{"compound": "O4Ti3", "space_group": "I4/mmm", "system": "wavelength: 633, thickness: 10", "method": "r2SCAN", "yellowness b*": 8, "chroma C*": 8, "share of sunlight that a flat surface absorbs [%]": 19, "share of daylight that a film 10 nm thick passes [%]": 59, "width of the hyperbolic range of photon energy [eV]": 0.59}
{"compound": "HfSiTe", "space_group": "P4/nmm", "system": "wavelength: 633, thickness: 10", "method": "PBEsol", "yellowness b*": -2, "chroma C*": 3, "share of sunlight that a flat surface absorbs [%]": 53, "transmittance of daylight through a film 10 nm thick [%]": 29, "width of the hyperbolic range of photon energy [eV]": 0.00, "contrast of the reflectance between polarisations at 633 nm [points]": 0}
{"compound": "Ni3S8", "space_group": "R-3", "system": "wavelength: 633, thickness: 200", "method": "r2SCAN", "yellowness b*": 7, "chroma C*": 7, "share of sunlight that a flat surface absorbs [%]": 62, "transmittance of daylight through a film 200 nm thick [%]": 0.0, "width of the hyperbolic range of photon energy [eV]": 0.00, "contrast of the reflectance between polarisations at 633 nm [points]": 8}
{"compound": "In4Sn", "space_group": "R-3m", "system": "wavelength: 633, thickness: 10", "method": "r2SCAN", "yellowness b*": -1, "chroma C*": 2, "share of sunlight that a flat surface absorbs [%]": 13, "transmittance of daylight through a film 10 nm thick [%]": 12, "width of the hyperbolic range of photon energy [eV]": 0.00, "contrast of the reflectance between polarisations at 633 nm [points]": 3}
{"compound": "Al14CaSi6Ti2", "space_group": "Fd-3m", "system": "wavelength: 555, thickness: 10", "method": "PBEsol", "yellowness b*": 2, "chroma C*": 3, "share of sunlight that a flat surface absorbs [%]": 20, "transmittance of daylight through a film 10 nm thick [%]": 13, "width of the hyperbolic range of photon energy [eV]": 0.00, "contrast of the reflectance between polarisations at 555 nm [points]": 0}
{"compound": "Au5Ga4Sb3", "space_group": "R-3m", "system": "wavelength: 633, thickness: 10", "method": "PBEsol", "yellowness b*": 1, "chroma C*": 1, "share of sunlight that a flat surface absorbs [%]": 20, "transmittance of daylight through a film 10 nm thick [%]": 19, "width of the hyperbolic range of photon energy [eV]": 0.00, "contrast of the reflectance between polarisations at 633 nm [points]": 0}
{"compound": "NiGaGe", "space_group": "F-43m", "system": "wavelength: 300, thickness: 10", "method": "PBEsol", "yellowness b*": -8, "chroma C*": 11, "share of sunlight that a flat surface absorbs [%]": 34, "transmittance of daylight through a film 10 nm thick [%]": 14, "width of the hyperbolic range of photon energy [eV]": 0.00, "contrast of the reflectance between polarisations at 300 nm [points]": 0}
{"compound": "Sr3Au2", "space_group": "R-3", "system": "wavelength: 633, thickness: 10", "method": "PBEsol", "yellowness b*": 9, "chroma C*": 9, "share of sunlight that a flat surface absorbs [%]": 36, "transmittance of daylight through a film 10 nm thick [%]": 48, "width of the hyperbolic range of photon energy [eV]": 0.00, "contrast of the reflectance between polarisations at 633 nm [points]": 4}
{"compound": "BaMgIn3", "space_group": "I-4m2", "system": "wavelength: 250, thickness: 10", "method": "PBEsol", "yellowness b*": -3, "chroma C*": 3, "share of sunlight that a flat surface absorbs [%]": 39, "transmittance of daylight through a film 10 nm thick [%]": 19, "width of the hyperbolic range of photon energy [eV]": 0.00, "contrast of the reflectance between polarisations at 250 nm [points]": 16}
{"compound": "LuPt2Si", "space_group": "P6_3/mmc", "system": "wavelength: 633, thickness: 10", "method": "PBEsol", "yellowness b*": 11, "chroma C*": 13, "share of sunlight that a flat surface absorbs [%]": 45, "transmittance of daylight through a film 10 nm thick [%]": 44, "width of the hyperbolic range of photon energy [eV]": 0.00, "contrast of the reflectance between polarisations at 633 nm [points]": 22}
{"compound": "AlC2Sc2Ta", "space_group": "P6_3/mmc", "system": "wavelength: 633, thickness: 10", "method": "PBEsol", "yellowness b*": 2, "chroma C*": 5, "share of sunlight that a flat surface absorbs [%]": 44, "transmittance of daylight through a film 10 nm thick [%]": 34, "width of the hyperbolic range of photon energy [eV]": 0.40, "contrast of the reflectance between polarisations at 633 nm [points]": 2}
{"compound": "Mg3Pd3Sb2Sn", "space_group": "I-4m2", "system": "wavelength: 633, thickness: 10", "method": "PBEsol", "yellowness b*": -9, "chroma C*": 47, "share of sunlight that a flat surface absorbs [%]": 33, "transmittance of daylight through a film 10 nm thick [%]": 74, "width of the hyperbolic range of photon energy [eV]": 0.00, "contrast of the reflectance between polarisations at 633 nm [points]": 6}
{"compound": "In2MoNbS4", "space_group": "Pmm2", "system": "wavelength: 633, thickness: 10", "method": "r2SCAN", "yellowness b*": 0.00, "chroma C*": 3, "share of sunlight that a flat surface absorbs [%]": 52, "transmittance of daylight through a film 10 nm thick [%]": 35, "width of the hyperbolic range of photon energy [eV]": 1.00, "contrast of the reflectance between polarisations at 633 nm [points]": 2}
{"compound": "AsBa8Pt3", "space_group": "P-3m1", "system": "wavelength: 633, thickness: 200", "method": "PBEsol", "yellowness b*": 10, "chroma C*": 10, "share of sunlight that a flat surface absorbs [%]": 60, "transmittance of daylight through a film 200 nm thick [%]": 0.0, "width of the hyperbolic range of photon energy [eV]": 0.00, "contrast of the reflectance between polarisations at 633 nm [points]": 15}
{"compound": "PdCu4Al2", "space_group": "R-3m", "system": "wavelength: 800, thickness: 10", "method": "PBEsol", "yellowness b*": 21, "chroma C*": 30, "share of sunlight that a flat surface absorbs [%]": 24, "transmittance of daylight through a film 10 nm thick [%]": 62, "width of the hyperbolic range of photon energy [eV]": 0.00, "contrast of the reflectance between polarisations at 800 nm [points]": 2}
{"compound": "Ge2SnSr", "space_group": "P4/mmm", "system": "wavelength: 532, thickness: 10", "method": "PBEsol", "yellowness b*": 0.00, "chroma C*": 0.00, "share of sunlight that a flat surface absorbs [%]": 19, "transmittance of daylight through a film 10 nm thick [%]": 16, "width of the hyperbolic range of photon energy [eV]": 0.00, "contrast of the reflectance between polarisations at 532 nm [points]": 2}
{"compound": "In2PbS4Zr2", "space_group": "P-3m1", "system": "wavelength: 633, thickness: 10", "method": "PBEsol", "yellowness b*": -2, "chroma C*": 7, "share of sunlight that a flat surface absorbs [%]": 41, "transmittance of daylight through a film 10 nm thick [%]": 33, "width of the hyperbolic range of photon energy [eV]": 0.07, "contrast of the reflectance between polarisations at 633 nm [points]": 5}
{"compound": "Ba2BiSb2", "space_group": "Immm", "system": "wavelength: 1550, thickness: 10", "method": "PBEsol", "yellowness b*": -2, "chroma C*": 2, "share of sunlight that a flat surface absorbs [%]": 50, "transmittance of daylight through a film 10 nm thick [%]": 29, "width of the hyperbolic range of photon energy [eV]": 0.13, "contrast of the reflectance between polarisations at 1550 nm [points]": 57}
{"compound": "AuCsK", "space_group": "Pnma", "system": "wavelength: 633, thickness: 10", "method": "r2SCAN", "yellowness b*": 46, "chroma C*": 49, "share of sunlight that a flat surface absorbs [%]": 59, "transmittance of daylight through a film 10 nm thick [%]": 80, "width of the hyperbolic range of photon energy [eV]": 0.00, "contrast of the reflectance between polarisations at 633 nm [points]": 5}
{"compound": "CaCuZn", "space_group": "Pnma", "system": "wavelength: 555, thickness: 10", "method": "PBEsol", "yellowness b*": 9, "chroma C*": 10, "share of sunlight that a flat surface absorbs [%]": 29, "transmittance of daylight through a film 10 nm thick [%]": 31, "width of the hyperbolic range of photon energy [eV]": 0.00, "contrast of the reflectance between polarisations at 555 nm [points]": 11}
{"compound": "TaTe6W2", "space_group": "Cm", "system": "wavelength: 633, thickness: 10", "method": "r2SCAN", "yellowness b*": 3, "chroma C*": 5, "share of sunlight that a flat surface absorbs [%]": 61, "transmittance of daylight through a film 10 nm thick [%]": 28, "width of the hyperbolic range of photon energy [eV]": 0.29, "contrast of the reflectance between polarisations at 633 nm [points]": 4}
{"compound": "B2Co2CrW", "space_group": "Pmn2_1", "system": "wavelength: 450, thickness: 10", "method": "PBEsol", "yellowness b*": 3, "chroma C*": 3, "share of sunlight that a flat surface absorbs [%]": 37, "transmittance of daylight through a film 10 nm thick [%]": 15, "width of the hyperbolic range of photon energy [eV]": 0.00, "contrast of the reflectance between polarisations at 450 nm [points]": 11}
{"compound": "Au2SnZn2", "space_group": "I4/mmm", "system": "wavelength: 633, thickness: 10", "method": "PBEsol", "yellowness b*": 1, "chroma C*": 1, "share of sunlight that a flat surface absorbs [%]": 23, "transmittance of daylight through a film 10 nm thick [%]": 19, "width of the hyperbolic range of photon energy [eV]": 0.00, "contrast of the reflectance between polarisations at 633 nm [points]": 16}
{"compound": "Cd3Hg2MgZn2", "space_group": "Amm2", "system": "wavelength: 450, thickness: 10", "method": "r2SCAN", "yellowness b*": -2, "chroma C*": 2, "share of sunlight that a flat surface absorbs [%]": 14, "transmittance of daylight through a film 10 nm thick [%]": 16, "width of the hyperbolic range of photon energy [eV]": 0.00, "contrast of the reflectance between polarisations at 450 nm [points]": 2}
{"compound": "Zr6MoTe2", "space_group": "P-62m", "system": "wavelength: 633, thickness: 10", "method": "PBEsol", "yellowness b*": 2, "chroma C*": 2, "share of sunlight that a flat surface absorbs [%]": 40, "transmittance of daylight through a film 10 nm thick [%]": 20, "width of the hyperbolic range of photon energy [eV]": 0.00, "contrast of the reflectance between polarisations at 633 nm [points]": 1}
{"compound": "N3Ru4Y8", "space_group": "P4/mmm", "system": "wavelength: 633, thickness: 10", "method": "r²SCAN+rVV10", "yellowness b*": 9, "chroma C*": 10, "share of sunlight that a flat surface absorbs [%]": 49, "transmittance of daylight through a film 10 nm thick [%]": 45, "width of the hyperbolic range of photon energy [eV]": 0.31, "contrast of the reflectance between polarisations at 633 nm [points]": 4}
{"compound": "AgSb3SnTe3", "space_group": "R3m", "system": "wavelength: 633, thickness: 10", "method": "r2SCAN", "yellowness b*": -1, "chroma C*": 1, "share of sunlight that a flat surface absorbs [%]": 21, "transmittance of daylight through a film 10 nm thick [%]": 10, "width of the hyperbolic range of photon energy [eV]": 0.00, "contrast of the reflectance between polarisations at 633 nm [points]": 1}
{"compound": "F7Zn3", "space_group": "Cmmm", "system": "wavelength: 633, thickness: 10", "method": "PBEsol", "yellowness b*": 58, "chroma C*": 61, "share of sunlight that a flat surface absorbs [%]": 61, "transmittance of daylight through a film 10 nm thick [%]": 97, "width of the hyperbolic range of photon energy [eV]": 1.39, "contrast of the reflectance between polarisations at 633 nm [points]": 64}
{"compound": "Cl3Zr", "space_group": "P6_3/mcm", "system": "wavelength: 633, thickness: 10", "method": "PBE", "yellowness b*": 23, "chroma C*": 37, "share of sunlight that a flat surface absorbs [%]": 73, "share of daylight that a film 10 nm thick passes [%]": 98, "width of the hyperbolic range of photon energy [eV]": 1.81}
{"compound": "CaPt2Ga2", "space_group": "I4/mmm", "system": "wavelength: 633, thickness: 10", "method": "PBEsol", "yellowness b*": 15, "chroma C*": 17, "share of sunlight that a flat surface absorbs [%]": 31, "transmittance of daylight through a film 10 nm thick [%]": 43, "width of the hyperbolic range of photon energy [eV]": 0.00, "contrast of the reflectance between polarisations at 633 nm [points]": 7}
{"compound": "BaGe2Pd2", "space_group": "I4/mmm", "system": "wavelength: 633, thickness: 10", "method": "PBEsol", "yellowness b*": 13, "chroma C*": 13, "share of sunlight that a flat surface absorbs [%]": 43, "transmittance of daylight through a film 10 nm thick [%]": 39, "width of the hyperbolic range of photon energy [eV]": 0.00, "contrast of the reflectance between polarisations at 633 nm [points]": 1}
{"compound": "Cu2Ge2Li5", "space_group": "P-3m1", "system": "wavelength: 633, thickness: 10", "method": "PBE", "yellowness b*": 27, "chroma C*": 29, "share of sunlight that a flat surface absorbs [%]": 43, "transmittance of daylight through a film 10 nm thick [%]": 54, "width of the hyperbolic range of photon energy [eV]": 0.24, "contrast of the reflectance between polarisations at 633 nm [points]": 4}